DFT results

[r2SCAN+rVV10] ruthenium (0001) surface with an ordered (2×2) oxygen adlayer in hcp hollows at 1/4 monolayer coverage, HfCl4 adsorbed on a full inhibitor layer of butanethiol (bound by BuSH → C4H9S* + ½ H2; 5.7 per nm²), 1.76 nm² cell: closest Hf···H contact, Hf of the molecule to H of an inhibitor = 3.08 Å, precursor Hf height above the top non-hydrogen atom of the undisturbed layer = 3.1 Å, q_Bader of the adsorbed molecule = 0.01 e
[transition-state theory on optB88-vdW//r2SCAN+rVV10] clean TiN(100) surface, tris(cyclopentadienyl)lanthanum adsorbed on a full inhibitor layer of aniline (bound by aniline → C6H6N* + ½ H2; 4.5 per nm²), 1.78 nm² cell, gas at 10 Pa (remark: not checked against measurements; its electronic state is in doubt; with estimated vibrations): log₁₀ of the equilibrium fractional surface coverage of the undissociated molecule at 250 °C, reactions excluded = -5.0
[r2SCAN+rVV10] amorphous HfO2 with 6.7 OH/nm², reaction O-[C3H9Si]* + InMe3 → O-InMe2* + [C3H9Si]Me (InMe3 = trimethylindium) at a full inhibitor layer of (dimethylamino)trimethylsilane (bound by SiMe3(NMe2) + H* → SiC3H9* + C2H7N; 2.5 per nm²), less one molecule per cell,, 1.19 nm² cell (remark: one patch of a glass that a learned potential made): Bader charge on the reacting O atom in the transition state = -1.45 e, Bader charge on the reacting Si atom in the transition state = 2.92 e, Bader charge on the reacting In atom in the transition state = 1.40 e, Bader charge on the reacting C atom in the transition state = -0.60 e
[transition-state theory on r2SCAN+rVV10] bare W(110), tricarbonyl(cycloheptatriene)molybdenum adsorbed on a full inhibitor layer of aniline (bound by aniline → C6H6N* + ½ H2; 2.7 per nm²), less one molecule per cell,, 1.48 nm² cell, gas at 10 Pa (remark: not checked against measurements; with estimated vibrations): log₁₀ of the equilibrium fractional surface coverage of the undissociated molecule at 250 °C, reactions excluded = -1.6
[transition-state theory on r2SCAN+rVV10] amorphous SiO2 with 4.1 OH/nm², reaction O-[C3H9Si]* + Mn(iPr-amd)2 → O-Mn(iPr-amd)* + [C3H9Si]iPr-amd (Mn(iPr-amd)2 = bis(N,N'-diisopropylacetamidinato)manganese) at a full inhibitor layer of (dimethylamino)trimethylsilane (bound by SiMe3(NMe2) + H* → SiC3H9* + C2H7N; 2.8 per nm²), 1.45 nm² cell, gas at 10 Pa (remark: not checked against measurements; a higher saddle may lie on the way; an unconfirmed saddle; one patch of a glass that a learned potential made; the slab has a lower form; with estimated vibrations): log10(r_net / s⁻¹) per site at 150 °C, competing reactions neglected = -38.9, log10(r_net / s⁻¹) per site at 250 °C, competing reactions neglected = -32.8, log10(r_net / s⁻¹) per site at 350 °C, competing reactions neglected = -28.6
[r2SCAN+rVV10] clean copper (111) surface, reaction Hf(MeCp)2Me2 → Hf(MeCp)2Me* + Me* (Hf(MeCp)2Me2 = dimethylbis(methylcyclopentadienyl)hafnium) at a full inhibitor layer of aniline (bound by aniline → C6H6N* + ½ H2; 5.4 per nm²), 1.48 nm² cell (remark: not checked against measurements; a surface atom is drawn up, over an unknown barrier): reaction energy from the separated reactants to the adsorbed products = 2.16 eV